DFT results

SrGa₂As₂O₇ (R32) by r2SCAN shifted to the HSE06 gap => direct optical absorption onset E_onset at 1 μm⁻¹ 5.52 eV, computed offset of the absorption onset above the band gap 0.14 eV, direct optical absorption onset E_onset at 10 μm⁻¹ 5.53 eV, direct absorption coefficient at 589 nm 0.00 per μm, theoretical maximum power conversion efficiency of a 0.5 μm thick solar cell from direct absorption 0.0 %
In₃CrF₆ (P4/mnc) by r2SCAN+U shifted to the HSE06 gap => n(E ⊥ c) at 589 nm 2.15, index of refraction along c at a wavelength of 589 nm 2.17
LiBa₂Fe₂N₃ (C2/c) by r²SCAN => single-crystal elastic constant C46 -12.1 GPa
Rb₃Ce₃TiTe₈ (R-3m) by r2SCAN+rVV10 => net spin moment 0.00 μB/atom
CuAg8 (I4/mmm) by r²SCAN => mean Bader basin volume V_Bader of Cu 12.5 Å3, mean Bader basin volume V_Bader of Ag 17.2 Å3
V₅F₁₁ (P2₁/c) by r2SCAN+U => E_hull 84 meV/atom, theoretical density 3.33 g cm⁻³
MgV₂O₂F₆ (P1) by r2SCAN+U => spin splitting between the valence band edges 2.13 eV, opposite-spin CBM relative to the overall CBM 0.86 eV
NaTi₂O₄ (Pnma) by HSE => highest Ti on-site moment magnitude within atom-centered spheres 0.38 μB